DFT results

## hydroxylated monoclinic ZrO₂(-111) with 4.5 bridging OH nm⁻², MoCl5 adsorbed on a full inhibitor layer of butylphosphonic acid (bound by BuPO3H2 + OH* → PC4H10O3* + H2O; 4.5 per nm²), surface cell area 1.33 nm²
r²SCAN+rVV10 results
remark: the reference layer relaxed to a lower form
net Bader charge of the adsorbed molecule: -0.01 e